Simulation summary

A boron interstitial defect in 4H-silicon carbide (P6₃mc) (in the lowest form on its migration path) was studied in PBEsol (remark: not checked against measurements), where its lowest principal value of the elastic dipole (positive if it expands the crystal) (charge +1, Fermi level at the valence band top) equals 1.1 eV, its middle principal value of the elastic dipole (positive if it expands the crystal) (charge +1, Fermi level at the valence band top) equals 1.1 eV and its highest principal value of the elastic dipole (positive if it expands the crystal) (charge +1, Fermi level at the valence band top) equals 9.2 eV.